Calculated properties

Task: estimate the DFT (r2SCAN) result for a-In29.8Sn6.6Ga2.3O61.3 (remark: a learned potential made the glass).
Answer: static k value 17.2

Q: What does r2SCAN+rVV10 give for a-In25.1Zn8.9Sn6.5O59.5 (remark: a learned potential made the glass)?
A: The mass density ρ_m is 6.685 g/cm³, the Young's modulus of elasticity is 113 GPa, the mean cationic coordination number ⟨CN⟩ is 5.44, the average bond length is 2.120 Å and the formation energy is -1.75 eV atom⁻¹.

Q: What does r2SCAN with HSE06's shift give for a-Hf23Y12.4O64.6 (remark: a learned potential made the glass)?
A: The computed Tauc bandgap E_g is 5.49 eV and the n (λ = 633 nm) is 2.036.

Task: estimate the r2SCAN+rVV10 result for a-Sn26.9Al4.4Ge2.7O65.9 (remark: a learned potential made the glass).
Answer: mass density ρ_m 6.135 g/cm³, Young's modulus of elasticity 131 GPa, mean cationic coordination number ⟨CN⟩ 5.71, average bond length 2.028 Å and formation energy -1.88 eV atom⁻¹